Simulation summary

Task: estimate the r²SCAN result for the inverse spinel MgIn2O4 (1 0 0) surface [P4_122] (terminated by a half-occupied layer of O over a half-occupied layer of In, a half-occupied layer of O and MgIn3O4).
Answer: perpendicular relaxation of the outermost oxygen atoms away from the slab's central plane 0.01 Å

Q: What does r²SCAN give for the In3 Pd2 (01-11) surface [P-3m1] (terminated by In over Pd)?
A: The perpendicular relaxation of the outermost indium atoms away from the slab's central plane is -0.22 Å.

Task: estimate the r²SCAN result for the (1-13) surface of Li4TeO5 [P-1] (ending in Li4TeO5 over Li4TeO5).
Answer: perpendicular relaxation of the outermost tellurium atoms away from the slab's central plane -0.02 Å

Task: estimate the r²SCAN result for the O2 Te1 U2 (1 0 1) surface [I4/mmm] (terminated by a half-occupied layer of Te over O).
Answer: perpendicular relaxation of the outermost tellurium atoms away from the slab's central plane -0.22 Å

Q: What does r²SCAN give for the Pb1 S2 Ta1 (10-11) surface [P6_3/mmc] (terminated by a half-occupied layer of Pb over S)?
A: The perpendicular relaxation of the outermost lead atoms away from the slab's central plane is -0.03 Å.

Q: What does r²SCAN+rVV10 give for the Ge1 S1 (0 0 1) surface [Pmma] (terminated by S over Ge)?
A: The perpendicular relaxation of the outermost sulfur atoms away from the slab's central plane is 0.01 Å.

Q: What does r²SCAN give for the Ni4 Sc1 Si4 Zr2 (1 2 1) surface [Immm] (terminated by Ni over Si)?
A: The perpendicular relaxation of the outermost nickel atoms away from the slab's central plane is -0.25 Å.

Q: What does r²SCAN+rVV10 give for the C12H24MgO2 (1 1 1) surface [P-1] (terminated by H (out of H6C3) over H, H2C (out of H8C5), H6C4 (out of H8C5), H, H5C3 (out of H6C3) and HO)?
A: The perpendicular relaxation of the outermost hydrogen atoms away from the slab's central plane is 0.08 Å.

Task: estimate the r²SCAN result for the Ir3 Si4 (0 0 1) surface [Pnma] (terminated by Ir over Si and IrSi).
Answer: perpendicular relaxation of the outermost iridium atoms away from the slab's central plane -0.35 Å

Q: What does r²SCAN+U give for the Ba3 Ni1 O9 Ru2 (0001) surface [P6_3/mmc] (terminated by a half-occupied layer of Ni over BaO3)?
A: The perpendicular relaxation of the outermost nickel atoms away from the slab's central plane is -0.58 Å.

Q: What does r²SCAN give for the Ge1 Ni1 (10-11) surface [P6_3/mmc] (terminated by a half-occupied layer of Ni over Ge)?
A: The perpendicular relaxation of the outermost nickel atoms away from the slab's central plane is -2.15 Å.

Q: What does r²SCAN+rVV10 give for the rock-salt LaBi (1 0 0) surface (terminated by LaBi over LaBi)?
A: The perpendicular relaxation of the outermost lanthanum atoms away from the slab's central plane is -0.10 Å and the perpendicular relaxation of the outermost bismuth atoms away from the slab's central plane is 0.05 Å.

Task: estimate the r²SCAN result for the Bi1 Cu1 O3 (0 0 1) surface [Pnma] (terminated by Bi (out of Bi2Cu2) over 2 O, O, BiCu2 (out of Bi2Cu2) and O).
Answer: perpendicular relaxation of the outermost bismuth atoms away from the slab's central plane -0.25 Å

Task: estimate the r²SCAN+U result for the gillespite-type CaCrSi4O10 (0 0 1) surface (terminated by a half-occupied layer of Ca over CrO4).
Answer: perpendicular relaxation of the outermost calcium atoms away from the slab's central plane -0.71 Å

Q: What does r²SCAN give for the (0001) surface of Ti5Sn3 [P63/mcm] (ending in half a plane of Ti over Ti3Sn3)?
A: The perpendicular relaxation of the outermost titanium atoms away from the slab's central plane is -0.16 Å.

Q: What does r²SCAN give for the Ga2 Sc1 (0 0 1) surface [Imma] (terminated by 2 Ga over Sc)?
A: The perpendicular relaxation of the outermost gallium atoms away from the slab's central plane is -0.04 Å.

Q: What does r²SCAN+U give for the (01-12) surface of Ba2CoB6O12 [R-3] (ending in O (out of BO) over Ba, B (out of BO) and O)?
A: The perpendicular relaxation of the outermost oxygen atoms away from the slab's central plane is -0.02 Å.

Task: estimate the r²SCAN result for the Hg3 Ho1 (10-10) surface [P6_3/mmc] (terminated by 2 Hg over HoHg).
Answer: perpendicular relaxation of the outermost mercury atoms away from the slab's central plane -0.02 Å

Task: estimate the r²SCAN result for the Dy1 Se1 (1 0 0) surface [Fm-3m] (terminated by Dy1 Se1 over Dy1 Se1).
Answer: perpendicular relaxation of the outermost selenium atoms away from the slab's central plane 0.30 Å and perpendicular relaxation of the outermost dysprosium atoms away from the slab's central plane -0.20 Å

Task: estimate the r²SCAN result for the C1 N4 Si2 (1 0 0) surface [Aea2] (terminated by N over Si).
Answer: perpendicular relaxation of the outermost nitrogen atoms away from the slab's central plane -0.08 Å

Task: estimate the r²SCAN result for the (001) surface of VAuAl [P4/nmm] (ending in Au over Al).
Answer: perpendicular relaxation of the outermost gold atoms away from the slab's central plane -0.05 Å

Q: What does r²SCAN give for the Ag1 In1 O7 P2 (1 0 0) surface [P2_1/c] (terminated by O over O and P)?
A: The perpendicular relaxation of the outermost oxygen atoms away from the slab's central plane is -0.04 Å.

Task: estimate the r²SCAN+rVV10 result for the (100) surface of Cs3SbO3 [P213] (ending in 2 Cs over O).
Answer: perpendicular relaxation of the outermost cesium atoms away from the slab's central plane -0.01 Å

Q: What does r²SCAN give for the Cu1 Gd1 O2 (10-10) surface [P6_3/mmc] (terminated by CuO2 over 2 Gd)?
A: The perpendicular relaxation of the outermost oxygen atoms away from the slab's central plane is -0.14 Å and the perpendicular relaxation of the outermost copper atoms away from the slab's central plane is -0.17 Å.